Calculated properties

DFT-PBE gives SmB5P (P4mm) (+1.2% uniaxial strain along [001]) a volume of 11.7 Å³ per atom.
DFT (LDA) predicts that GaNO$_{4}$ (I$\bar{4}$) has a volume of 10.6 Å³ per atom.
MACE-MPA-0+D3(BJ) (machine-learned potential) predicts that NaCaIn$_{3}$P$_{4}$ (P$\bar{4}$3m) has a softest optical mode frequency at q = 0 (negative if unstable) of 51.88 cm-1.
AM05 gives KNi$_{2}$Se$_{2}$ (I4/mmm) (biaxially strained by -2% in the (001) plane) a DOS within ~0.2 eV of E$_{F}$ of 1.160 states/eV per atom, a strain energy per atom of 3.307 meV/atom and an average in-plane stress (tensile positive) of -1.343 GPa.
DFT-HSE06 predicts that Ba2YGaS5 (Cmc21) (-1% biaxial strain in the (010) plane) has a theoretical min. direct gap of 2.798 eV.
DFT-r2SCAN gives TiVO$_{4}$ (Pnc2) (-1% strain applied along the [001] axis) a longest V–neighbour distance in the first coordination sphere of 2.000 Å and an average lateral strain of 0.337 %.
In experiments on SiO2 (Fd-3m), a = 7.16 Å (beta cristobalite) and the density is 2.2 g/cm³ (β-cristobalite). DFT-PBEsol predicts that ideal beta-cristobalite SiO$_{2}$ has a cell parameter a of 7.420 Å, a calculated density of 1.954 g/cm3 and a ⟨d$_{NN}$⟩ of 1.607 Å.
PET-OMAD-S (machine-learned potential) gives LaY$_{5}$O$_{9}$ (Cm) a volume of 14.0 Å³ per atom.
DFT (LDA) gives PdCoOSe (R3m) (+1.5% strain applied along the [0001] axis) a DOS within ~0.2 eV of E$_{F}$ of 0.787 states/eV per atom and a Fermi-surface average of v$_{F}$ of 1.889 10⁵ m/s.
mBJ predicts that Sn$_{4}$S$_{7}$Se (R3m) has a m$_{h}$* (harmonic average over directions) of 1.061 m₀.
PBE+D3(BJ) gives AlVAs$_{2}$I$_{2}$ (Amm2) a DOS within ~0.4 eV of E$_{F}$ of 0.498 states/eV per atom and a maximum atom-resolved spin moment of 2.326 μ_B.
DFT-r2SCAN gives YInAlN$_{3}$ (C2/m) a m$_{h}$* (harmonic average over directions) of 0.620 m₀.
MACE-MPA-0 (machine-learned potential) predicts that Pb2ZrSnO6 (R3m) (+0.8% biaxial strain in the (0001) plane) has a volume of 15.0 Å³ per atom.
DFT (LDA) gives ScCuCr2S4 (P4/mmm) (at 5 GPa) a maximum atom-resolved spin moment of 0.003 μ_B.
DFT-PBEsol gives KLiNb$_{2}$O$_{6}$ (R32) (at p = 16 GPa) a relative volume change of -9.231 %.
optB88-vdW predicts that SnSi$_{2}$O$_{6}$ (C2) (biaxially strained by +0.75% in the (001) plane) has a theoretical min. direct gap of 3.520 eV.